| Formula | Symmetry | Functional | Result |
|---|---|---|---|
| trigonal BaIrMgO<sub>6</sub> | P312, no. 149 | r2SCAN meta-GGA | G-modulus 28.2 GPa; modulus of elasticity 74.9 GPa; Poisson ratio 0.33; calculated density 5.55 g/cm3; bulk modulus (K) 68.1 GPa; universal anisotropy index A^U 1.5 |
| KAgTeCl6 | P312 | r2SCAN+rVV10 shifted to the HSE06 gap | direct absorption edge (α = 1 μm⁻¹) 3.74 eV; computed excess of the optical onset over the energy gap 0.08 eV; direct absorption edge (α = 10 μm⁻¹) 3.97 eV; coefficient of direct absorption for 589 nm light 0.00 per μm; ideal solar cell efficiency η (thickness L = 0.5 μm, direct absorption) 0.5 % |
| orthorhombic PdTiZn | Ama2, no. 40 | r2SCAN meta-GGA | mean atoms-in-molecules (AIM) charge on Ti 1.32 e; mean atoms-in-molecules (AIM) charge on Pd -1.07 e; mean atoms-in-molecules (AIM) charge on Zn -0.25 e |
| monoclinic Co<sub>2</sub>La<sub>2</sub>Ni | C2/m, no. 12 | r2SCAN meta-GGA | La 5d orbital occupancy per atom 2.5; centre of gravity of the occupied La 5d states with respect to the Fermi energy -2.17 eV; La 4f orbital occupancy per atom 0.2; centre of gravity of the occupied La 4f states with respect to the Fermi energy -1.58 eV; Co 3d orbital occupancy per atom 7.8; centre of gravity of the occupied Co 3d states with respect to the Fermi energy -2.16 eV |
| Y2ScGaC | P4/mmm | r2SCAN meta-GGA | average volume per atom 21.2 Å3/atom |
| monoclinic Ba<sub>8</sub>Cu<sub>2</sub>Ni | C2/m, no. 12 | r2SCAN+rVV10 | Drude plasma energy ħΩ_p 1.44 eV; rms Fermi velocity ⟨v_F²⟩^(1/2) 2.23 ×10⁵ m/s; ρλ 57.7 ×10⁻¹⁶ Ω m²; minimum unscreened plasma frequency 1.33 eV; max. plasma freq. 1.49 eV; ρλ product along the best axis 54.0 ×10⁻¹⁶ Ω m² |
| Li4TiTcO6 | C2 | r2SCAN meta-GGA | Tc quadrupolar coupling magnitude 3.10 MHz; highest NQR transition frequency for Tc 0.516 MHz |
| hexagonal In<sub>3</sub>Mg<sub>3</sub>Pd<sub>2</sub>Pt | P-62m, no. 189 | r2SCAN meta-GGA | DOS at E<sub>F</sub> 0.31 per eV per atom |
| hexagonal Co<sub>6</sub>Ge<sub>6</sub>La | P6/mmm, no. 191 | r2SCAN meta-GGA | volume-normalised absorption cross-section of a small spherical particle in water over 400–700 nm 12 μm²/μm³; volume-normalised absorption cross-section of a small spherical particle in water over 700–1350 nm 3.9 μm²/μm³ |
| monoclinic BiPSi | Cc, no. 9 | r2SCAN+rVV10 | formation energy per atom -0.07 eV/atom |
| tetragonal GeIr<sub>4</sub>MgZn<sub>2</sub> | P4/mmm, no. 123 | r2SCAN meta-GGA | Drude plasma energy ħΩ_p 6.54 eV; rms Fermi velocity ⟨v_F²⟩^(1/2) 10.1 ×10⁵ m/s; ρλ 11.8 ×10⁻¹⁶ Ω m²; minimum unscreened plasma frequency 6.07 eV; max. plasma freq. 6.77 eV; ρλ product along the best axis 11.0 ×10⁻¹⁶ Ω m² |
| CuMgCr4Se8 | F-43m | r2SCAN meta-GGA | principal component of the electric field gradient at the copper site 0.00 ×10²¹ V/m²; principal component of the electric field gradient at the magnesium site 0.00 ×10²¹ V/m²; principal component of the electric field gradient at the chromium site -0.61 ×10²¹ V/m²; asymmetry parameter of the electric field gradient at Cr 0.00; Cr quadrupolar coupling magnitude 2.21 MHz; highest NQR transition frequency for Cr 1.11 MHz |